Calculated properties

SnGe<sub>5</sub>N<sub>8</sub> (space group F-43m), -1.6% strain applied along the [001] axis / GLLB-SC (remark: doubtful) / m<sub>h</sub>* (harmonic average over directions): 1.015 m_0
Ba<sub>3</sub>SnTi<sub>2</sub>O<sub>9</sub> (space group P4/mmm) / PBEsol (remark: doubtful) / m<sub>h</sub>* (harmonic average over directions): 1.329 m_0
Ba<sub>2</sub>SrHf<sub>3</sub>O<sub>9</sub> (space group P4/mmm) / RPBE (remark: doubtful) / m<sub>h</sub>* (harmonic average over directions): 1.293 m_0
Ga<sub>2</sub>Al<sub>2</sub>B<sub>3</sub>As<sub>7</sub> (space group I-4m2), at a pressure of 2.5 GPa / PBE+D3 / m<sub>h</sub>* (harmonic average over directions): 0.202 m_0
Mg<sub>3</sub>ZnS<sub>4</sub> (space group C2/m), +2.4% biaxial strain parallel to (010) / LDA / m<sub>h</sub>* (harmonic average over directions): 0.663 m_0
YSc3InN5 (space group Cm), +1% biaxial strain in the (010) plane / PBEsol / m<sub>h</sub>* (harmonic average over directions): 0.534 m_0 / energy difference ΔE with respect to the unstrained lattice: 2.934 meV atom⁻¹ / average of the two in-plane principal stresses (tension taken as positive): 4.035 GPa
ScGaAlN3 (space group I4mm), -3% biaxial strain in the (001) plane / revPBE / m<sub>h</sub>* (harmonic average over directions): 0.301 m_0 / energy difference ΔE with respect to the unstrained lattice: 22.95 meV atom⁻¹ / average of the two in-plane principal stresses (tension taken as positive): -12.44 GPa
WMo<sub>3</sub>Se<sub>3</sub>Te<sub>5</sub> (space group P3m1) / GLLB-SC (remark: doubtful) / m<sub>h</sub>* (harmonic average over directions): 1.075 m_0
GeSi4C5 (space group R3m) / GFN1-xTB (tight binding) / m<sub>h</sub>* (harmonic average over directions): 0.915 m_0 / modulus of rigidity (Hill average): 130.8 GPa / VRH Young's modulus: 321.2 GPa / ν<sub>H</sub>: 0.228 / empirical Vickers hardness estimate: 19.75 GPa
Ba<sub>2</sub>TiSnO<sub>6</sub> (space group P4/mmm), +3% strain applied along the [110] axis / PBE (remark: doubtful) / m<sub>h</sub>* (harmonic average over directions): 1.184 m_0
GaAl3O6 (space group Cm) / WC / m<sub>h</sub>* (harmonic average over directions): 4.044 m_0
zinc orthosilicate phase II, +1.5% biaxial strain parallel to (001) / PBE / m<sub>h</sub>* (harmonic average over directions): 3.039 m_0 / energy difference ΔE with respect to the unstrained lattice: 2.238 meV atom⁻¹ / average of the two in-plane principal stresses (tension taken as positive): 2.191 GPa
SnSiO<sub>4</sub> (space group R-3m) / PBE (remark: doubtful) / m<sub>h</sub>* (harmonic average over directions): 3.944 m_0
ScTaO<sub>4</sub> (scandium orthotantalate) (space group P2<sub>1</sub>) / mBJ (remark: doubtful) / m<sub>h</sub>* (harmonic average over directions): 3.247 m_0
perovskite caesium cadmium fluoride, +3.6% strain applied along the [001] axis / GLLB-SC (remark: doubtful) / m<sub>h</sub>* (harmonic average over directions): 1.135 m_0
NaNbS2 (space group P63/mmc), -3% biaxial strain in the (10-10) plane / PBE / m<sub>h</sub>* (harmonic average over directions): 0.617 m_0 / energy difference ΔE with respect to the unstrained lattice: 18.58 meV atom⁻¹ / average of the two in-plane principal stresses (tension taken as positive): -5.502 GPa